Calculated properties

PtZnO2 in P4/nmm, sheet, 1 layer
functional: LAK
VBM depth below vacuum: 5.9 eV

(010)-oriented Ni<sub>2</sub>Cu<sub>3</sub>Al<sub>5</sub> surface in Cm, 6.0 Å thin film
functional: PW91
work function Φ: 4.5 eV